First-principles data

Q: What does r2SCAN give for WTa5Cr2N8 (C2/m) (ferromagnetic configuration) (remark: doubtful)?
A: The formation enthalpy is -0.85 eV atom⁻¹.

Q: What does HSE06@PBE give for Ag3SBr (R3)?
A: The calculated min. direct gap is 1.892 eV.

Q: What does PBE give for ordered GaAs0.8Sb0.2 (R3m) ((10-10) plane strained biaxially by -1%)?
A: The volume per atom is 24.6 Å^3/atom.

Q: What does PBE give for AgLiTa2O6 (Cmmm) (at 2 GPa)?
A: The electron effective mass m* is 0.42 m_e.

Task: estimate the r2SCAN result for YAlN2 (P4/mmm) (at the lattice parameters of YScN2).
Answer: calculated min. direct gap 0.280 eV

Q: What does LDA give for W3VSe2Te6 (Pm)?
A: The calculated band gap is 0.00 eV.

Q: What does PBEsol give for ordered Hf0.5Zr0.5FeAl (P-62m)?
A: The volumetric mass density is 7.902 g/cm^3, the average nearest-neighbor distance ⟨dNN⟩ is 2.548 angstrom, the a-axis lattice constant is 6.908 angstrom, the lattice parameter c is 6.641 angstrom and the first-shell ⟨d⟩ at the Fe site is 2.596 angstrom.

Q: What does PBEsol give for Fe3CoB4 (Pm)?
A: The volume per atom is 7.7 Å^3/atom.

Q: What does r2SCAN give for ordered Al0.25In0.75As0.25Sb0.75 (R3m)?
A: The volume per atom is 31.9 Å^3/atom.

Q: What does PBE give for a sheet of MoTe2 (biaxial strain ε∥ = -1%)?
A: The average nearest-neighbor distance ⟨dNN⟩ is 2.736 angstrom, the thickness between the outermost atoms is 3.652 angstrom, the shortest Mo–X distance (X in the first shell) is 2.736 angstrom and the longest Mo–X distance (X = first-shell neighbor) is 2.736 angstrom.

Q: What does PBEsol give for ScGa3O6 (Cm) (+2% biaxial strain in the (001) plane) (remark: doubtful)?
A: The harmonic mean of the directional hole effective masses is 1.036 m_e.

Task: estimate the WC result for Pb2BiTaO6 (Fm-3m) (remark: doubtful: it includes the strain energy of another functional's geometry).
Answer: formation enthalpy -1.62 eV atom⁻¹